With DFT (PBEsol), we obtain for TaCu₂Al in P4mm an elastic stiffness constant C13 of 144.8 GPa, an elastic stiffness constant C33 of 185.0 GPa, an elastic stiffness constant C44 of 122.2 GPa, a ν_H of 0.312, a longitudinal sound velocity v_l (polycrystalline) of 5.076 km s⁻¹ and a transverse sound velocity v_t of the polycrystalline aggregate of 2.656 km s⁻¹.
With DFT-LDA, we obtain for CsTlTe in P3m1 an elastic stiffness constant C13 of 17.60 GPa, an elastic stiffness constant C33 of 20.83 GPa, an elastic stiffness constant C44 of 15.74 GPa, a ν_H of 0.346, a longitudinal sound velocity v_l (polycrystalline) of 2.152 km s⁻¹ and a transverse sound velocity v_t of the polycrystalline aggregate of 1.045 km s⁻¹.
Calculations on CaTaN₂ in R3̄m with DFT (PBEsol) yield an elastic stiffness constant C13 of 113.6 GPa, an elastic stiffness constant C33 of 401.5 GPa, an elastic stiffness constant C44 of 155.8 GPa, a ν_H of 0.206, a longitudinal sound velocity v_l (polycrystalline) of 6.947 km s⁻¹ and a transverse sound velocity v_t of the polycrystalline aggregate of 4.226 km s⁻¹.
Calculations on WNi₂Cu in P4/mmm with DFT (PBEsol) yield an elastic stiffness constant C13 of 196.1 GPa, an elastic stiffness constant C33 of 253.6 GPa, an elastic stiffness constant C44 of 149.5 GPa, a ν_H of 0.319, a longitudinal sound velocity v_l (polycrystalline) of 5.291 km s⁻¹ and a transverse sound velocity v_t of the polycrystalline aggregate of 2.728 km s⁻¹.
Calculations on Fe6Co2PtNi in P4mm with DFT (PBEsol) yield an elastic stiffness constant C13 of 190.1 GPa, an elastic stiffness constant C33 of 258.6 GPa, an elastic stiffness constant C44 of 135.2 GPa, a maximum site-projected spin moment of 2.889 μB and a ν_H of 0.320.
Calculations on V₂FeNiSn₂ in I4̄2d with r2SCAN meta-GGA yield an elastic stiffness constant C13 of 101.0 GPa, an elastic stiffness constant C33 of 273.3 GPa, an elastic stiffness constant C44 of 49.48 GPa, a ν_H of 0.332, a longitudinal sound velocity v_l (polycrystalline) of 5.521 km s⁻¹ and a transverse sound velocity v_t of the polycrystalline aggregate of 2.772 km s⁻¹.
Calculations on SnZnSeTe in P6₃mc with rVV10 yield an elastic stiffness constant C13 of 11.88 GPa, an elastic stiffness constant C33 of 36.24 GPa, an elastic stiffness constant C44 of 5.10 GPa and a ν_H of 0.311.
Calculations on Mo2Zn in P-3m1 with DFT (PBEsol) yield an elastic stiffness constant C13 of 132.4 GPa, an elastic stiffness constant C33 of 380.3 GPa, an elastic stiffness constant C44 of 59.30 GPa, a ν_H of 0.356, a longitudinal sound velocity v_l (polycrystalline) of 5.692 km s⁻¹ and a transverse sound velocity v_t of the polycrystalline aggregate of 2.690 km s⁻¹.
Calculations on Ce2InGe2 in P4/mbm with DFT (PBEsol) yield an elastic stiffness constant C13 of 58.51 GPa, an elastic stiffness constant C33 of 131.4 GPa, an elastic stiffness constant C44 of 69.82 GPa, a maximum site-projected spin moment of 0.565 μB, a ν_H of 0.242 and a longitudinal sound velocity v_l (polycrystalline) of 4.134 km s⁻¹.
Calculations on TiZr₂Ga₂ in P4/mbm with r2SCAN meta-GGA yield an elastic stiffness constant C13 of 87.06 GPa, an elastic stiffness constant C33 of 181.6 GPa, an elastic stiffness constant C44 of 104.9 GPa, a maximum site-projected spin moment of 1.237 μB, a ν_H of 0.226 and a longitudinal sound velocity v_l (polycrystalline) of 5.931 km s⁻¹.
Calculations on RuPt₂O₆ in P3̄1m with rVV10 yield an elastic stiffness constant C13 of 31.81 GPa, an elastic stiffness constant C33 of 53.86 GPa, an elastic stiffness constant C44 of 17.37 GPa, an ω_max(Γ) of the simulation cell of 569.7 cm⁻¹, a maximum site-projected spin moment of 1.173 μB and a ν_H of 0.272.
With DFT (PBEsol), we obtain for BaHfAs₂O₈ in P3̄ an elastic stiffness constant C13 of 28.41 GPa, an elastic stiffness constant C33 of 72.85 GPa, an elastic stiffness constant C44 of 36.44 GPa and a ν_H of 0.169.
Calculations on Cd4SSe2Te in I-42m with DFT (PBEsol) yield an elastic stiffness constant C13 of 45.23 GPa, an elastic stiffness constant C33 of 62.75 GPa, an elastic stiffness constant C44 of 22.76 GPa, a ν_H of 0.362, a longitudinal sound velocity v_l (polycrystalline) of 3.591 km s⁻¹ and a transverse sound velocity v_t of the polycrystalline aggregate of 1.670 km s⁻¹.
With DFT (PBEsol), we obtain for V₂Mn₃Al in P4/mmm an elastic stiffness constant C13 of 137.1 GPa, an elastic stiffness constant C33 of 359.6 GPa, an elastic stiffness constant C44 of 87.12 GPa, a maximum site-projected spin moment of 0.948 μB, a ν_H of 0.292 and a longitudinal sound velocity v_l (polycrystalline) of 7.107 km s⁻¹.
Calculations on Co4NiCu in P3m1 with DFT (PBEsol) yield an elastic stiffness constant C13 of 118.3 GPa, an elastic stiffness constant C33 of 398.8 GPa, an elastic stiffness constant C44 of 77.71 GPa, a maximum site-projected spin moment of 1.690 μB and a ν_H of 0.313.
With r2SCAN meta-GGA, we obtain for FePt4 in I4/m an elastic stiffness constant C13 of 211.1 GPa, an elastic stiffness constant C33 of 307.8 GPa, an elastic stiffness constant C44 of 100.5 GPa, a maximum site-projected spin moment of 3.471 μB, a ν_H of 0.359 and a longitudinal sound velocity v_l (polycrystalline) of 4.317 km s⁻¹.